- Al1 Ga3 Se1 Te3 (Cm): rev-vdW-DF2 (remark: doubtful: it relaxed to a cell whose proportions differ from the given one's by over 8%) E_f -0.4 eV per atom
- Mg1 O3 Ta1 (Cmcm): AM05 (remark: doubtful: it includes the strain energy of another functional's geometry) E_f -2.5 eV per atom
- Cu2 In1 Ni2 Pd1 (P3m1): SevenNet-l3i5 (machine-learned potential) E_f 0.0 eV per atom
- Br1 Cl1 In2 O8 Sb4 (I4/mmm): AM05 E_f -1.4 eV per atom
- Au1 Ga1 S2 (I-42d): SCAN E_f -0.4 eV per atom
- NbW2B6 (R-3m): DFT (r2SCAN) E_f -0.3 eV per atom
- BaRa2Sc3Si3H3 (R3): rMS-RPBEl E_f -0.4 eV per atom
- In4 La1 Rh1 Si2 (P4/mmm): PET-MAD-S 1.6 (machine-learned potential) E_f -0.4 eV per atom
- Ba4 Li1 Pt1 (C2/m): DFT (PBEsol) E_f -0.2 eV per atom
- cubic perovskite KOsO3: LAK E_f -1.4 eV per atom
- C4 N1 Nb5 (R-3m): DFT (r2SCAN) E_f -0.8 eV per atom
- Ag2 Sb1 Y1 (P63/mmc): DFT (PBEsol) E_f -0.5 eV per atom